atomic H adsorbed on Mo(110) precovered with 2.3 PhEt per nm² (1.75 nm² cell, PhEt: ethylbenzene) was studied in optB88-vdW//rev-vdW-DF2 (remark: the same calculation in rev-vdW-DF2 missed its lab check on clean surfaces; the clean surface's cell may differ in width), where its change in adsorbate binding energy from the clean surface (positive = weakened, negative = strengthened) equals 0.03 eV.